Within PBEsol, a (1 0 0)-oriented surface of GaIn2P2Sb [#119] (10.5 Å thin film) is found to have an ionization energy of 4.55 eV.
Experiment gives SiC (cubic, F-43m) an ionisation energy of 7 eV (photoemission threshold). Within HSE06, a 2D sheet of SiC [#160] (2 monolayers) (remark: doubtful) is found to have an ionization energy of 5.28 eV.
A (0 1 0)-oriented surface of HgIn4Se3 [#31] (8.0 Å thin film) was studied in r2SCAN, where its ionization energy equals 4.22 eV.
Within PBEsol, a (1 1 0)-oriented surface of CuBO2 [#122] (12.2 Å thin film) is found to have an ionization energy of 4.81 eV.
Within HSE12, a (1 0 0)-oriented surface of ordered Na0.8Li0.2I [#71] (8.9 Å thin film) is found to have an ionization energy of 6.60 eV.
A (0 0 1)-oriented surface of PdCs2H2 [#58] (16.3 Å thin film) was studied in LDA, where its ionization energy equals 3.26 eV.
A (1 1 0)-oriented surface of Nb2Ca2O7 [#12] (5.5 Å thin film) was studied in vdW-DF3-opt1, where its ionization energy equals 7.01 eV.
A 2D sheet of MoCu2Se4 [#111] (2 monolayers) was studied in rev-vdW-DF2, where its ionization energy equals 5.36 eV.